DFT results

Q: What does detailed balance with unit sticking on RPBE//rev-vdW-DF2 give for AlCl adsorbed on Al-terminated Al3Ta(110) (remark: the same calculation in rev-vdW-DF2 missed its lab check on binding energies; some starts fell apart, so it may be short-lived)?
A: The log10(k_des/s⁻¹) at 200 °C is 4.2, the log10(k_des/s⁻¹) at 300 °C is 6.2 and the log10(k_des/s⁻¹) at 400 °C is 7.6.

Task: estimate the detailed balance with unit sticking on r²SCAN+rVV10//rev-vdW-DF2 result for adsorbed SiHCl3 on silicon-terminated MoSi2(10-11) (hexagonal polymorph) (remark: the same calculation in rev-vdW-DF2 missed its lab check on binding energies).
Answer: log10(k_des/s⁻¹) at 200 °C 12.0, log10(k_des/s⁻¹) at 300 °C 12.6 and log10(k_des/s⁻¹) at 400 °C 13.0

Q: What does detailed balance with unit sticking on r²SCAN+rVV10//rev-vdW-DF2 give for MoOF4 adsorbed on Mo(110) (remark: the same calculation in rev-vdW-DF2 missed its lab check on binding energies)?
A: The log10(k_des/s⁻¹) at 200 °C is -26.3, the log10(k_des/s⁻¹) at 300 °C is -18.7 and the log10(k_des/s⁻¹) at 400 °C is -13.3.

Q: What does detailed balance with unit sticking on optB88-vdW//rev-vdW-DF2 give for CH3N(CH3)CH2C(CH3)O on Ni(111) (remark: the same calculation in rev-vdW-DF2 missed its lab check on binding energies)?
A: The log10(k_des/s⁻¹) at 200 °C is 2.9, the log10(k_des/s⁻¹) at 300 °C is 5.9 and the log10(k_des/s⁻¹) at 400 °C is 7.9.